Mg3CdS4 [Pm-3m]
functional: DFT (PBE)
lattice constant a: 5.311 Å

(11-20) IGZO surface [R3m], film 6.7 angstroms in thickness
functional: HSE06+D3(BJ)-ATM
electron affinity: 4.29 eV

PdNiSi2 [P21], (001) surface, 13.9 Å film
functional: DFT (PBE)
density of states within about 0.2 eV of the Fermi level: 0.406 states/eV per atom

(110) B2 LuAu surface [Pm-3m], film 7.4 angstroms in thickness
functional: r2SCAN meta-GGA
remark: doubtful
density of states within about 0.2 eV of the Fermi level: 0.686 states/eV per atom

(001) TaNb2CN2 surface [Immm], film 14.0 angstroms in thickness
functional: r2SCAN meta-GGA
density of states within about 0.2 eV of the Fermi level: 0.433 states/eV per atom

In2GaAs3 [I-4m2], (100) surface, 6.3 Å film
functional: HSE03
electron affinity: 4.49 eV

rutile TiO2 [P42/mnm], neutral Ti vacancy, 24-atom cell
functional: DFT (PBEsol)
remark: doubtful: the moment doesn't fit the electron count, so bands are partly filled on this k-mesh
net spin moment of the cell: 1.505 μB
largest spin moment on one atom: 0.277 μB

HfAgGe [I4/mmm]
functional: DFT (PBE)
density of states within about 0.4 eV of the Fermi level: 0.271 states/eV per atom

beta-lead(II) oxide [Pbcm], ultrathin sheet, number of layers: 2
functional: PBE+D3(BJ)
electron affinity: 2.31 eV

Ni4GeSi3 [R3], Pd on the Ni site (Pd_Ni) (next to 1 Ge, 6 Ni and 6 Si), 12.5% Pd substitution
functional: DFT-LDA
density of states within about 0.4 eV of the Fermi level: 0.397 states/eV per atom

NbSi5C6 [P3m1], B on the C site (B_C) (site 3 of 6), 16.7% B substitution
functional: r2SCAN meta-GGA
density of states within about 0.4 eV of the Fermi level: 0.051 states/eV per atom

Li4Cl3Br [R-3m], neutral missing Li atom (v_Li) (next to 6 Cl), supercell of 32 atoms
functional: DFT (PBE)
remark: doubtful: the moment doesn't fit the electron count, so bands are partly filled on this k-mesh
net spin moment of the cell: 0.562 μB
largest spin moment on one atom: 0.096 μB

Sn2SiGe3 [P3m1]
functional: DFT-LDA
remark: doubtful: it includes the strain energy of another functional's geometry
formation energy: 0.08 eV per atom

CsKMnH6 [F-43m], Cr on the Mn site (Cr_Mn), 1 out of 4
functional: DFT (PBE)
net spin moment of the cell: 11 μB
largest spin moment on one atom: 2.334 μB

LuAlO3 [R3c], neutral Lu vacancy, 40-atom cell
functional: DFT (PBEsol)
mean outward shift of the defect site's first shell of neighbours: 0.216 Å
largest shift of a host atom: 0.293 Å

(001) rock salt zirconium nitride surface [Fm-3m], film 11.5 angstroms in thickness
functional: DFT (PBE)
mean distance to the nearest neighbour: 2.256 Å
distance between the film's outermost nuclei: 9.337 Å
shortest distance between two atoms: 2.191 Å